* K2HfWO6 (Fm-3m, cubic): DFT (PBEsol) (remark: doubtful) m_h* (harmonic average over directions) 1.513 m_0